Calculated properties

K2Fr2OI2 (I4/mmm)
functional: r2SCAN+rVV10 shifted to the HSE06 gap
calculated absorption edge offset above Eg: 0.10 eV
photon energy at which the direct absorption coefficient reaches 10 μm⁻¹: 4.22 eV
589 nm absorption coefficient due to k-conserving transitions: 0.00 per μm
ideal solar conversion efficiency of a 0.5 micron thick PV cell without phonon-assisted absorption: 11.8 %